{"compound": "Pb-atom interstitial in amorphous SiCN:H film material with hydrogen concentration of 39 at.%", "system": "q = 0, cell-to-cell mean", "method": "r2SCAN", "remark": "the glass is a bond-switching model", "strain energy of the glass (at the transition state of migration) [eV]": 4.57}
{"compound": "single Al impurity in carbon-doped silicon oxide (SiCOH) with 25% CH2 bridging", "system": "q = 0, cell-to-cell mean", "method": "r2SCAN", "remark": "the glass is a bond-switching model", "strain energy of the glass (at the transition state of migration) [eV]": 2.96}